DFT-PBEsol run on NbSi₂ [P6₂22], Si randomly substituted for Nb, 3.2 per 100 lattice sites, or 10% of the Nb sites (remark: many defects may have changed form on relaxing) finished: shortest distance from Nb to the nearest Nb = 3.18 Å, shortest distance from Nb to the nearest Si = 2.54 Å, shortest distance from Si to the nearest Si = 2.39 Å
DFT-PBEsol run on Al₃Nb [I4/mmm], Nb randomly substituted for Al, D022 structure, 3.1 per 100 lattice sites, or 4% of the Al sites finished: shortest distance from Nb to the nearest Nb = 2.58 Å, shortest distance from Nb to the nearest Al = 2.62 Å, shortest distance from Al to the nearest Al = 2.67 Å